DFT results

Compound & Space group & Case & Theory & Average Poisson strain [%] \\
\hline
TaNbVN$_3$ & P3m1, No. 156 & +1% uniaxial deformation along [1$\bar{1}$00] & LDA & -0.211 \\